DFT results

- TiN(100) (clean surface), reaction C4H7O2* → C3H7* + CO2 at a full inhibitor layer of butanoic acid (bound by nPrCOOH → C4H7O2* + ½ H2; 5.6 per nm²), A = 1.78 nm² per cell: optB88-vdW//r²SCAN+rVV10 (remark: r2SCAN+rVV10 missed its lab check on layers' densities and losses) reaction energy excluding product desorption 2.38 eV, reaction energy ΔE, products fully separated 2.76 eV, ΔE_des (gaseous product) 0.38 eV
- amorphous HfO2 with 6.7×10¹⁴ OH/cm², reaction Ge2H6 → Ge2H5* + H* (with the H going to the surface's O), A = 1.19 nm² per cell: r²SCAN+rVV10 (remark: not checked against measurements; one patch of a glass that a learned potential made; other bonds change too) annealed-surface reaction energy, separated reactants to adsorbed products -0.27 eV
- clean Co(0001), reaction [C4H9O3P]H* + MoO2Cl2 → [C4H9O3P]MoOCl2(OH)* at a full inhibitor layer of butylphosphonic acid (bound by BuPO3H2 → PC4H10O3* + ½ H2; 5.4 per nm²), less one molecule per cell,, A = 1.47 nm² per cell: r²SCAN+rVV10 (remark: not checked against measurements) final-state energy with products adsorbed, relative to reactants at infinite separation -1.51 eV
- β-Si3N4(0001) with 6.0 OH and 6.0 NH per nm², carrying the product of O-H* + RuCpEt(CO)2 → O-Ru(C5H5)(CO)2* + C2H6, reaction Ru(C5H5)(CO)2* + H2 → RuH(C5H5)(CO)2* + H* (with that H on an atom that held the fragment), A = 1.50 nm² per cell: optB88-vdW//r²SCAN+rVV10 (remark: not checked against measurements; a product has no bond to the surface, and might desorb; other bonds change too; the slab has a lower form) annealed-surface reaction energy, separated reactants to adsorbed products -0.55 eV
- W(110)-(2×1)-O (0.5 ML, threefold hollow sites), reaction Hf(NMe2)4 → C8H23HfN4* + H* (by C-H scission, on the surface's metal atoms; Hf(NMe2)4 = tetrakis(dimethylamido)hafnium) at a full inhibitor layer of (dimethylamino)trimethylsilane (bound by SiMe3(NMe2) → SiC3H9* + C2H6N*; 1.2 per nm²), A = 1.70 nm² per cell: rev-vdW-DF2//r²SCAN+rVV10 (remark: not checked against measurements; a product has no bond to the surface, and might desorb) final-state energy with products adsorbed, relative to reactants at infinite separation -0.04 eV
- clean Ru(0001), reaction Ru(tmm)(CO)3 → Ru(tmm)(CO)2* + CO* (Ru(tmm)(CO)3 = tricarbonyl(trimethylenemethane)ruthenium) at a full inhibitor layer of acetone (bound by acetone → C3H5O* + ½ H2; 4.4 per nm²), less one molecule per cell,, A = 1.57 nm² per cell: r²SCAN+rVV10 (remark: not checked against measurements; the inhibitors move aside, over an unknown barrier) final-state energy with products adsorbed, relative to reactants at infinite separation -1.93 eV
- Ge(100)-(2×1):H with one H per dimer atom, reaction Ge-H* + HfCl4 → Ge-HfCl3* + HCl, A = 1.28 nm² per cell: rev-vdW-DF2//r²SCAN+rVV10 (remark: not checked against measurements) final-state energy with products adsorbed, relative to reactants at infinite separation 0.72 eV, reaction energy including product desorption, relative to the separated reactants 1.08 eV, ΔE_des (gaseous product) 0.36 eV
- native oxide of tungsten, modeled as amorphous WO3 with 4.1 OH per nm², reaction O-[C6H11]* + MoCl5 → O-MoCl4* + [C6H11]Cl at a full inhibitor layer of 3-hexyne (bound by hexyne + H* → C6H11*; 2.7 per nm²), less one molecule per cell,, A = 1.46 nm² per cell: r²SCAN+rVV10 (remark: not checked against measurements; may be too low, as electrons probably enter the slab's coarsely sampled conduction band; one patch of a glass that a learned potential made; other bonds change too) final-state energy with products adsorbed, relative to reactants at infinite separation -0.31 eV, reaction energy including product desorption, relative to the separated reactants -0.24 eV
- amorphous MoO3 with 4.1 OH per nm² (a model of molybdenum's native oxide), reaction MoCl5 → MoCl4* + Cl* at a full inhibitor layer of (dimethylamino)trimethylsilane (bound by SiMe3(NMe2) + H* → SiC3H9* + C2H7N; 2.7 per nm²), 1.46 nm² cell: r²SCAN+rVV10 (remark: not checked against measurements; a product has no bond to the surface, and might desorb; an electron may have moved between the precursor and the surface; its electronic state is in doubt; may be too low, as electrons probably enter the slab's coarsely sampled conduction band; one patch of a glass that a learned potential made) final-state energy with products adsorbed, relative to reactants at infinite separation -0.90 eV
- bare Cu(111), reaction Hf(NMe2)4 → Hf(NMe2)3* + NMe2* (Hf(NMe2)4 = tetrakis(dimethylamido)hafnium) at a full inhibitor layer of 1,3-diisopropylimidazol-2-ylidene (bound by IiPr → IiPr*; 1.3 per nm²), 1.48 nm² cell: r²SCAN+rVV10 (remark: not checked against measurements; the inhibitors move aside, over an unknown barrier) final-state energy with products adsorbed, relative to reactants at infinite separation 0.62 eV
- 4H-SiC(0001) slab with every top-layer silicon atom terminated by one OH group, reaction O-H* + Hf(MeCp)2Me(OMe) → O-Hf(MeCp)2Me* + MeOH (Hf(MeCp)2Me(OMe) = methoxo(methyl)bis(methylcyclopentadienyl)hafnium), A = 0.98 nm² per cell: optB88-vdW//r²SCAN+rVV10 (remark: not checked against measurements; on the hexagonally stacked one of this polytype's two terraces; the gaseous product is hardly bound there) final-state energy with products adsorbed, relative to reactants at infinite separation 0.54 eV
- amorphous Al2O3 with 7.2×10¹⁴ OH/cm², reaction O-H* + SiMe2(NMe2)2 → O-SiMe2(NMe2)* + HNMe2 (SiMe2(NMe2)2 = bis(dimethylamino)dimethylsilane), A = 1.11 nm² per cell: r²SCAN+rVV10 (remark: not checked against measurements; one patch of a glass that a learned potential made; the slab has a lower form) final-state energy with products adsorbed, relative to reactants at infinite separation -1.60 eV, ΔE_des (gaseous product) 0.49 eV
- clean Mo(110), reaction InCp → C5H4In* + H* (by C-H scission; InCp = (cyclopentadienyl)indium) at a full inhibitor layer of aniline (bound by aniline → C6H6N* + ½ H2; 2.6 per nm²), A = 1.54 nm² per cell: rev-vdW-DF2//r²SCAN+rVV10 (remark: not checked against measurements; the inhibitors move aside, over an unknown barrier) final-state energy with products adsorbed, relative to reactants at infinite separation 0.05 eV
- (101)-oriented α-cristobalite SiO2 capped with 4.9 NH2 per nm² of surface, reaction N-H* + HfCp(NMe2)3 → N-Hf(C5H5)(NMe2)2* + HNMe2 (HfCp(NMe2)3 = (cyclopentadienyl)tris(dimethylamido)hafnium), A = 1.63 nm² per cell: r²SCAN+rVV10 (remark: not checked against measurements; the slab has a lower form; the surface is metastable, as it has a lower form) final-state energy with products adsorbed, relative to reactants at infinite separation -0.90 eV, reaction energy including product desorption, relative to the separated reactants -0.64 eV, overall reaction energy, separated reactants to separated products (annealed surface) -0.74 eV, ΔE_des (gaseous product) 0.26 eV
- TiC(100) (clean surface), reaction Ru(tmm)(CO)3 → Ru(tmm)(CO)2* + CO* (Ru(tmm)(CO)3 = tricarbonyl(trimethylenemethane)ruthenium) at a full inhibitor layer of butanethiol (bound by BuSH → C4H9S* + H*; 2.5 per nm²), A = 1.21 nm² per cell: rev-vdW-DF2//r²SCAN+rVV10 (remark: not checked against measurements) final-state energy with products adsorbed, relative to reactants at infinite separation -0.36 eV
- model Ru native oxide: disordered RuO2 overlayer on Ru(0001), 3.8 OH per nm², reaction [C4H10O3P]H* + Ru(EtCp)2 → [C4H10O3P]Ru(EtCp)* + EtCpH (Ru(EtCp)2 = bis(ethylcyclopentadienyl)ruthenium) at a full inhibitor layer of butylphosphonic acid (bound by BuPO3H2 + OH* → PC4H10O3* + H2O; 3.8 per nm²), A = 1.57 nm² per cell: r²SCAN+rVV10 (remark: not checked against measurements; one patch of a glass that a learned potential made) reaction energy including product desorption, relative to the separated reactants 1.19 eV
- (0001) surface of wurtzite CoO bearing 5.7 bridging OH groups per square nanometre, representing cobalt native oxide, reaction O-H* + MoO2Cl2 → O-MoO2Cl* + HCl at a full inhibitor layer of acetylacetone (enol) (bound by Hacac + OH* → C5H7O2* + H2O; 2.8 per nm²), A = 1.40 nm² per cell: r²SCAN+rVV10 (remark: not checked against measurements) reaction energy including product desorption, relative to the separated reactants -0.93 eV
- bare cubic TaN(100), distorted, reaction MoO2Cl2 → MoOCl2* + O* at a full inhibitor layer of aniline (bound by aniline → C6H6N* + ½ H2; 3.9 per nm²), A = 1.54 nm² per cell: rev-vdW-DF2//r²SCAN+rVV10 (remark: not checked against measurements; its electronic state is in doubt; other bonds change too; the ideal slab's distortion is peculiar to this cell) final-state energy with products adsorbed, relative to reactants at infinite separation -2.26 eV